| Formula | Space group | Theory | ε_2^inter(0.5 eV) | ε_2^inter(0.75 eV) | ε_2^inter(1 eV) | ε_2^inter(1.25 eV) | ε_2^inter(1.5 eV) | ε_2^inter(2 eV) |
|---|---|---|---|---|---|---|---|---|
| LaMgGa2 | Pnma | r2SCAN | 47 | 29 | 19 | 21 | 19 | 21 |